Formula & Case & Method & Remark & Core-level O 1s binding-energy shift (relative to its element's mean in the defect-free film) [eV] \\
\hline
non-crystalline InGaZnO$_{4}$ & O atom (of a hydroxyl; neighbours Zn at 2.08 Å (which has 4 O), Ga at 2.13 Å (5 O), In at 2.18 Å (5 O); H at 0.974 Å; 0.97 Å from the defect) at interstitial H (charge +1; as a hydroxyl; nearest metals Zn at 2.5 Å, Ga at 2.5 Å, In at 2.6 Å, In at 3.4 Å and In at 3.4 Å) & LAK ΔSCF on r²SCAN geometries & a learned potential made the glass; without the cell's charged background, about 0.2 eV higher per unit of positive charge & 1.63 \\